Calculated properties

Compound	Theory	Result
rhombohedral bismuth(0001)/trigonal lanthanum oxysulfide (0001) interface	r²SCAN+rVV10	shortest distance across 3.19 Å; interface dipole 0.421 eV
L12 ThRh3(100)/P-AuBr(001) interface	r²SCAN+rVV10	shortest distance across 2.64 Å; interface dipole -0.0452 eV
cubic titanium nitride (100)/cubic SiC2N4(100) interface	r²SCAN+rVV10	shortest distance across 1.72 Å; interface dipole -3.16 eV
orthorhombic strontium bismuth tantalate (100)/cubic gallium phosphide (100) interface	r²SCAN+rVV10	shortest distance across 1.95 Å; interface dipole -0.520 eV
R32 Ni3S2(21-31) on Fddd RuAl2(001)	r²SCAN+rVV10	shortest distance across 2.29 Å; interface dipole 0.851 eV
bcc tantalum(100)/scheelite-type hafnium germanate (001) interface	r²SCAN+rVV10	shortest distance across 2.07 Å; interface dipole 0.173 eV
fcc gold(100)/spinel zinc chromite (100) interface	r²SCAN+rVV10	shortest distance across 2.28 Å
P6/mmm BaAg5(11-21) on I-42m Cu2ZnGeS4(001)	r²SCAN+rVV10	shortest distance across 2.66 Å; interface dipole -1.05 eV
hexagonal titanium(10-10)/orthorhombic Rb2PtS2(011) interface	r²SCAN+rVV10	shortest distance across 2.35 Å; interface dipole 2.77 eV
fcc silver(100)/orthorhombic ruthenium diphosphide (101) interface	r²SCAN+rVV10	shortest distance across 2.48 Å; interface dipole -0.692 eV
cubic ytterbium(110)/tetragonal HgCdTe2(112) [zincblende (110)] interface, coincidence cell 2	r²SCAN+rVV10	shortest distance across 2.94 Å; interface dipole -1.25 eV
tetragonal niobium tetratelluride (100)/cubic carbon(111) interface	r²SCAN+rVV10	shortest distance across 2.20 Å